Simulation summary

LDA predicts that a parallel GaS homobilayer undergoing a sliding-induced stacking transition from AbbA BccB to AbbA CaaC (+4% in-plane biaxial strain, sites labeled bottom to top, uppercase for anions and lowercase for cations) (remark: not checked against measurements) has a 2D elastic constant C11 of one layer of 70.5 N/m and a 2D elastic constant C12 of one layer of 11.5 N/m.
LDA predicts that a bilayer of α-In2Se3-type In2S3, upper layer fourfold side up and lower layer fourfold side down, sliding from AbBcA BaCcB to AbBcA CbAaC stacking (-4% in-plane biaxial strain, sites labeled bottom to top, uppercase for anions and lowercase for cations) (remark: not checked against measurements) has a 2D elastic constant C11 of one layer of 104.7 N/m and a 2D elastic constant C12 of one layer of 46.0 N/m.
LDA gives WSSe bilayer sliding from AbA BcB to AbA CaC stacking, lower layer Se-W-S and upper layer S-W-Se from the bottom (under a normal load of 2 GPa, stacking sequence read from the bottom, uppercase = anion) (remark: not checked against measurements) a 2D elastic constant C11 of one layer of 145.8 N/m and a 2D elastic constant C12 of one layer of 27.4 N/m.